Crystal, Symmetry, Theory, Incompressibility [GPa]
orthorhombic CrMnSi4, #65, r2SCAN meta-GGA, 199
hexagonal SrMg3Ag2, #191, r2SCAN meta-GGA, 43